Calculated properties

At the HSE06 on r2SCAN geometries level, an O atom (bonded to 1 Ga and 4 Zn; to 1 Ga and 3 Zn without the defect; 3.38 Å from the defect) at interstitial H (charge +1; as a hydroxyl; nearest metals Ga at 2.5 Å, Zn at 2.5 Å, Zn at 2.8 Å, Ga at 3.0 Å and Zn at 3.3 Å) in Ga-Zn-O in the amorphous phase (Ga:Zn at. ratio 1:2) (remark: such values missed their lab check; a learned potential made the glass; includes a lasting rearrangement of the glass) shows a nuclear quadrupole coupling constant C_Q of ¹⁷O of -1.33 MHz.
According to rev-vdW-DF2, adsorbed SiCl2 on Rh(100) (remark: this method missed its lab check on binding energies; some starts fell apart, so it may be short-lived) has a harmonic ΔG_ads at 200 °C, 10 Pa of -2.29 eV, a harmonic ΔG_ads at 300 °C, 10 Pa of -2.03 eV and a harmonic ΔG_ads at 400 °C, 10 Pa of -1.78 eV.
At the rev-vdW-DF2//r2SCAN+rVV10 level, the reaction N(surface) + 3/2 Cl2(g) → 3 Cl(surface) + 1/2 N2(g) on initially bare VN(100), after replacing 6.0 N per nm² by 3 Cl each (periodic surface cell, 0.67 nm² in area) (remark: not checked against measurements; a rebuilt layer, which a real surface needn't reach; its electronic state is in doubt) shows an average reaction energy from zero to this coverage of -3.14 eV.
According to r2SCAN molecular dynamics, one impact of a neutral 25 eV Kr atom on fluorinated m-HfO2(-111) slab with F coverage of 18.3 nm⁻² (0° incidence, line of flight 1.14 Å from F located 1.0 Å above the top and 1.30 Å from Hf located 0.5 Å under the top, surface temperature 0 K, at the frame of greatest force on the projectile) (remark: the total energy wasn't well conserved; one trajectory, not a mean) has a kinetic energy carried by the projectile of 4.83 eV.
At the DFT (r2SCAN) level, a complex of Sc incorporated on the Al sublattice and a vacancy on the Al sublattice in AlN (total magnetization (μB): 2 for q = +1, 3 for q = 0, metastable minimum for q = 0) (remark: the spin is unsure; may be a broken-symmetry spin state; the pair isn't bound at some charges) shows a mass-weighted lattice relaxation ΔQ between the +1 and 0 charge states of 0.95 amu^½ Å and a max. atomic displacement, +1/0 of 0.10 Å.
At the LC-ωPBE-D3(BJ)/SMD//B3LYP-D4 level, the solution-phase reaction HOCl + SiH(OH)(SiH3)2 → HCl + Si(OH)2(SiH3)2 (solvent: water) (1 M in pure H2O, no dissociation, no explicit solvent waters) (remark: checked against only a few measurements) shows a ΔG at 25 °C of -350.5 kJ/mol.
At the DFT (r2SCAN) level, In2S2Se quintuple layer of α-In2Se3 type (Se-In-S-In-S from the top) (the polar form is the one with its fourfold metal below, in a form with sixfold metals and the middle anion off-centre, on its own relaxed lattice) (remark: not checked against measurements) shows an energy measured from that of the polar configuration of 32.33 meV per 5-atom cell.
According to DFT (r2SCAN), an O atom (bonded to 1 In, 1 Ga and 1 Zn; 1.75 Å from the defect) at interstitial H (charge -1; as a hydroxyl; nearest metals Zn at 2.5 Å, Ga at 2.7 Å, In at 2.7 Å, Zn at 2.7 Å and In at 2.9 Å) in amorphous In-Ga-Zn oxide (In:Ga:Zn = 3:1:1) (remark: not checked against measurements; a learned potential made the glass; it may ionize in a larger cell; metals trap two of the electrons, and in HSE06 such forms are almost never as stable as charge +1; without the cell's charged background, about 0.2 eV higher per unit of positive charge; with the core hole its sign may differ) has an initial-state O 1s core-level shift (CLS) from the mean O binding energy in the defect-free film of 0.02 eV and an initial-state contribution to the O 1s binding energy shift, referenced to the same atom with no defect present of 0.27 eV.
At the hybrid DFT (HSE06) level, Be on Al's site in α-Al2O3 [R-3c] (net spin 3 μB at charge +2 and 2 μB at charge +1) (remark: the spin is unsure; from an extrapolated curve; such barriers missed their lab check, and real ones can be far lower) shows a Marcus activation energy for hole capture by the defect in charge state +1 of 0.11 eV.
At the HSE06 on r2SCAN geometries level, an O atom (bonded to 2 In and 2 Zn; 3.79 Å from the defect) at an O vacancy holding one H (charge -1; as H on metal; the missing O was bonded to 3 In; nearest metals In at 2.1 Å, In at 2.2 Å, In at 2.3 Å, Zn at 3.1 Å and Zn at 3.2 Å) in amorphous In-Zn oxide (In:Zn = 1:1) (remark: such values missed their lab check; a learned potential made the glass; it may ionize in a larger cell; metals trap two of the electrons, and in HSE06 such forms are almost never as stable as charge +1) shows a nuclear quadrupole coupling constant C_Q of ¹⁷O of -1.74 MHz.
At the scalar-relativistic CCSD(T) level, a free pair of neutral lutetium and rhenium atoms (zero of energy at infinitely separated atoms, lowest electronic state obtained) (remark: not checked against measurements; lacks spin-orbit coupling, which matters here; less sure, as one determinant describes the pair poorly) shows an energy relative to the separated atoms at R = 2 Å of 0.113 eV and an energy relative to the separated atoms at R = 2.2 Å of -1.130 eV.
At the DD-r2SCAN level, a complex of P incorporated on the Si sublattice and a H interstitial in alpha-quartz O2Si [P3221] (total magnetization (μB): 1 for q = -1, 0 for q = -2, metastable minimum for q = -1) (remark: one charge is never the lowest (negative U); the pair isn't bound at some charges; such values missed their lab check) shows a relaxation energy in charge state -1, from the equilibrium geometry of charge state -2 of 1.78 eV, a HR factor, q = -1, starting at the q = -2 geometry of 55, an effective harmonic phonon energy of the q = -1 potential energy curve in the -1/-2 configuration coordinate diagram of 28 meV, a relaxation energy in charge state -2, from the equilibrium geometry of charge state -1 of 2.00 eV, a HR factor, q = -2, starting at the q = -1 geometry of 54 and an effective harmonic phonon energy of the q = -2 potential energy curve in the -1/-2 configuration coordinate diagram of 33 meV.
According to DD-RSH-CAM, an Au interstitial in FeSi-type RuSi (remark: an unsure finite-size correction; a lower state may be missing; a charge may not be stable; this method missed its lab check on levels) has a ZPL position for hole capture by a center of charge -1 of 0.25 eV.
At the LAK on r2SCAN geometries level, a Ga atom (with a share of the trapped electrons; neighbours O at 1.82, 1.92 and 1.95 Å; nearest metal Ga at 2.33 Å; 3.89 Å from the defect) at interstitial H (charge -1; as a hydroxyl; nearest metals Ga at 2.5 Å, Ga at 2.5 Å, Ga at 2.8 Å, Ga at 2.9 Å and Ga at 3.1 Å) in amorphous Ga2O3 (a-Ga2O3) (remark: such values missed their lab check; a learned potential made the glass; metals trap two of the electrons) shows a gallium-71 quadrupolar coupling C_Q of -32.4 MHz and an asymmetry parameter of the nuclear quadrupole interaction of 0.59.
At the TASK on r2SCAN geometries level, the F-43m phase of GaP with Sn-for-Ga substitution at 6.25% of the Ga positions (doping level 1.5×10²¹ cm⁻³) (non-SOC calculation, ordered array of neutral impurities, host at its undoped r2SCAN lattice constants) (remark: not checked against measurements) shows a L-valley energy relative to the conduction band minimum in the undoped host of 0.239 eV, a doping-induced shift of the L valley relative to the conduction band edge of 0.041 eV, an E_c(Γ) − E_CBM in the undoped host of 0.808 eV and a doping-induced shift of the Γ valley relative to the conduction band edge of -0.006 eV.
At the DFT (r2SCAN) level, antisite Te on the Cd sublattice in CdTe (charge 0, atom: Cd with 4 Te at 2.76 to 2.88 Å, 4.6 Å from the defect) shows a net Bader charge on Cd in the ground state of 0.58 e and a Bader charge difference Δq of Cd (defective minus pristine crystal) of -0.02 e.
At the LC-ωPBE-D3(BJ)/SMD//B3LYP-D4 level, the aqueous cleavage of the Si-O bond of SiF3-OAl(OH)3⁻ (a cluster model of a silicate of Al) by F⁻ (3 added explicit waters, c(etchant) = 1 mol/L, along the associative path) (remark: this method missed its lab check; in ωB97M-V/SMD it lies below a neighboring minimum, so is no barrier from that side; continuum solvation is poor at so high a charge; includes the metal's uptake of water; the metal may hold too few waters; forms with a further bridge, which can be much lower, were left out) shows a G(TS1) − G(separated reactants) for Si–F formation at 25 °C of 43.1 kJ/mol.
At the DFT (r2SCAN) level, nitrogen vacancy (V_N) in the vicinity of the Si3N4/Si(001) interface (distance to interface 2 = 2.3 Å, in a-Si3N4, Si coordination number 3) (remark: one site in one model; includes a wider rearrangement of the stack; the carrier is trapped on other atoms nearby; its rebonding leaves an atom further out short of a bond; the same calculation in HSE06 missed its lab check) shows an ε(+1/0) − E_VBM, Si of 0.45 eV and an ε(0/-1) − E_VBM, Si of 0.66 eV.
At the RPBE//rev-vdW-DF2 level, the reaction Ir(C2H4)2(Cp)* → Ir(C2H4)2* + (Cp)* on Ir(111) precovered with 5.0 O per nm² (slab area 1.61 × 10⁻¹⁴ cm² per cell) (remark: the clean surface's value is doubtful; the saddle is mainly another motion than the bond's breaking) shows a ΔE_a,app (covered − clean), with gas-phase reference states of 0.92 eV.
At the hybrid DFT (HSE06) level, P incorporated on the Al sublattice in tetragonal ordered AlSb0.5As0.5 [P-4m2] (ordered structure, atoms exchanged with the bulk elements) (remark: not checked against measurements) shows a midgap formation energy of 2.46 eV, a defect charge state q (E_F at midgap) of 1 e, a formation energy at the VBM for charge state +2 of 1.43 eV, a formation energy at the VBM for charge state +1 of 1.78 eV and a formation energy at the VBM for charge state 0 of 2.49 eV.
At the hybrid DFT (HSE06) level, a complex of Ge incorporated on the Si sublattice and P incorporated on the Si sublattice in beta-N4Si3 [P63/m] (total magnetization (μB): 1 for q = 0, 0 for q = -1, metastable minimum for q = 0) (remark: one charge is never the lowest (negative U); it has rearranged away from the named sites; the carrier changes its orbital on the way; one vibration describes it poorly; such barriers missed their lab check, and real ones can be far lower) shows a classical barrier for electron capture at charge state 0 (configuration-coordinate diagram) of 0.02 eV, an activation barrier for capture of an electron at charge 0, Marcus model of 0.02 eV and a Marcus activation energy for hole capture by the defect in charge state -1 of 0.02 eV.
According to rev-vdW-DF2, an atomic F overlayer on the Si-terminated (111) facet of NiSi2 (9.8 F/nm²) (remark: this method missed its lab check on pure metals; metastable, as a structure with another adatom moved lies lower) has a reaction energy per F atom for HF(g) → F* + ½ H2(g), negative if exothermic of -1.19 eV.
At the ωB97M-V/SMD//B3LYP-D4 level, the fourth transition state in the aqueous cleavage of the Si-O bond of SiF3-OSi(OH)3 (a cluster model of SiO2) by acid hydrolysis with H3O⁺ (4 further explicit waters, etchant at 1 mol/L, associative path; at this point: Si-O breaks) shows a Si-O WBO (bond to leaving group) of 0.24, a q_IAO(central Si) of 2.07 e and a leaving-oxygen IAO charge of -0.87 e.
According to PBEsol on r2SCAN geometries, one impact of a neutral 15 eV Ar atom on Cl-covered Cu(111) (9.1 Cl nm⁻², added to the bare surface) (normal incidence, aimed at a point 0.1 Å from the middle of the widest gap between the top atoms, trajectory passing 0.09 Å from a Cu atom 0.5 Å below the top and 1.39 Å from a Cu atom 2.5 Å below the top, slab at 0 K, at peak force on the projectile) (remark: not checked against measurements; one trajectory, not a mean) has a relative potential energy (reference: substrate at rest, projectile far from the surface) of 9.81 eV.